Crystal  Symmetry  Case  Theory  Remark  Formation energy with the Fermi level at midgap [eV]
Sr<sub>2</sub>LaGaO<sub>5</sub>  Fmmm, No. 69  N-on-O substitution, site 16m at 0 0.15 0.15, in the growth that favours it most  r2SCAN with HSE06 band edges  -  1.31
Ga7AlAs8  F-43m  Si on Al's site, in the growth that favours it most  r2SCAN with HSE06 band edges  further charges may be stable  0.33
alpha-silicon nitride  P31c, No. 159  C-on-Si substitution, site 6c at 0.08 0.51 0, in the growth that favours it most  r2SCAN with HSE06 band edges  -  4.24
calcium magnesium metasilicate (CaMgSi<sub>2</sub>O<sub>6</sub>)  C2/c, No. 15  Mg vacancy defect, in the growth that favours it most  r2SCAN with HSE06 band edges  -  1.61
Ba<sub>2</sub>ZrTiO<sub>6</sub>  Fm-3m, No. 225  O vacancy defect, in the growth that favours it most  r2SCAN with HSE06 band edges  further charges may be stable  -2.18
Sr3CaO4  Cmmm  interstitial H, in the growth that favours it most  r2SCAN with HSE06 band edges  -  1.06
Mg<sub>4</sub>P<sub>6</sub>N<sub>12</sub>S  I-43m, No. 217  N interstitial, in the growth that favours it most  r2SCAN with HSE06 band edges  -  4.45
rocksalt strontium telluride  -  Ba-on-Sr substitution, in the growth that favours it most  r2SCAN+rVV10 with HSE06 band edges  -  0.22
Ca<sub>3</sub>HfZr<sub>2</sub>N<sub>6</sub>  C2/m, No. 12  Al-on-Hf substitution, in the growth that favours it most  r2SCAN with HSE06 band edges  -  2.42
BaY2Te4  Pnma  I on Te's site, site 4c at 0.37 0.25 0.53, in the growth that favours it most  r2SCAN+rVV10 with HSE06 band edges  -  -0.23
ZnAs2  P21/c  O on As's site, site 4e at 0.07 0.74 0.89, in the growth that favours it most  r2SCAN with HSE06 band edges  -  2.03
MgCuP  Pnma, No. 62  Al-on-Mg substitution, in the growth that favours it most  r2SCAN with HSE06 band edges  further charges may be stable  1.31